First-principles data

Fe2Ga3Al5 [Cm] by r2SCAN -> largest atomic moment 1.37 μB, magnetisation 0.00 T, size of the spin polarisation at Fermi level 0.00 %, lead of parallel spins over the best other order -10 meV per magnetic atom
GeBO3 [Cm] by r2SCAN -> magnetic moment 0.00 μB per atom